We ran vdW-DF2 on GeMg2O6Sn (C2/m) (remark: doubtful: the cell and its end members may not have kept one structure) and found that its enthalpy of mixing ΔH_mix from the Cmcm end members MgGeO3 and MgSnO3 is 5.740 meV atom⁻¹.